Calculated properties

Formula & Space group & Case & Method & Remark & Result \\
\hline
triclinic F48 In8 Ir1 P7 & P-1 & - & DFT (r2SCAN) & - & formation energy -2.52 eV per atom \\
GaAlSe3 & Cc & - & a fit to the RPA's screening (on r²SCAN's bands) & - & inverse range of the screening 1.20 Å⁻¹ \\
trigonal Al2 Mg2 S2 Se3 & P-3m1 & - & a fit to the RPA's screening (on r²SCAN's bands) & - & inverse range of the screening 1.21 Å⁻¹ \\
scheelite-type CaMoO4 & I4_1/a & - & a fit to the RPA's screening (on r²SCAN's bands) & - & inverse range of the screening 1.42 Å⁻¹ \\
tetragonal Cd5 S4 Te1 & I-4m2 & - & r²SCAN+rVV10 & - & volume 26.8 Å³ per atom \\
monoclinic Nb7 O48 Pb16 Sb1 Ti4 Zn4 & Cm & - & hybrid DFT (HSE06) & - & theoretical band gap 2.76 eV \\
monoclinic Hf2 N4 Zr3 & C2/m & - & DFT (r2SCAN) & - & volume 13.2 Å³ per atom \\
orthorhombic Cl1 Sb1 Se2 Sn1 & Pnma & - & DFT (r2SCAN) & - & electronic permittivity by r2SCAN 8.13 \\
monoclinic Ba8 O22 V7 & C2/m & - & r²SCAN+U+rVV10 & the magnetic order is undecided & largest atomic moment 1.51 μB; magnetisation 0.15 T; lead of parallel spins over the best other order 0.0 meV per magnetic atom \\
tetragonal Ga2 Mo1 O6 & P4_2/mnm & gallium interstitial & the study of a defect in HSE06 (with r²SCAN's lattice and size correction) & - & defect's deepest level by HSE06, from the nearer band edge 0.12 eV \\
trigonal Ga1 Ge1 O3 & P-31m & neutral gallium-site vacancy, Ga-rich & DFT (r2SCAN) & - & formation energy 9.68 eV \\
orthorhombic Ba1 Hf4 N6 & Cmcm & - & hybrid DFT (HSE06) & - & theoretical band gap 1.21 eV \\